an O vacancy near the interface of amorphous SiO2 on amorphous InGaZnO4 (model 2), 1.8 Å into the amorphous SiO2 from interface 2
functional: DFT (r2SCAN)
remark: one site in one model; shallow levels aren't counted
stable charge state q for any E<sub>F</sub> in the a-InGaZnO<sub>4</sub> gap: 2 e

oxygen vacancy near the a-HfO<sub>2</sub>/a-InGaZnO<sub>4</sub> interface, mixed Hf/In/Zn coordination (2/1/1), 0.1 Å inside a-InGaZnO<sub>4</sub> from interface 2
functional: hybrid DFT (HSE06)
remark: one site in one model; shallow levels aren't counted; a nearby site is lower; a lower state of another sort isn't counted; a lower structure may be missing
stable charge state q for any E<sub>F</sub> in the a-InGaZnO<sub>4</sub> gap: 2 e

an O vacancy with added 2 F near the interface of amorphous Al2O3 on amorphous InGaZnO4, 1.2 Å into the amorphous Al2O3 from interface 1
functional: HISS
remark: one site in one model; shallow levels aren't counted
stable charge state q for any E<sub>F</sub> in the a-InGaZnO<sub>4</sub> gap: 0.00 e